First-principles data

Na2ScRuO6 (Fm-3m)
functional: LDA (VWN)
DOS within ~0.2 eV of E$_{F}$: 0.320 states/eV per atom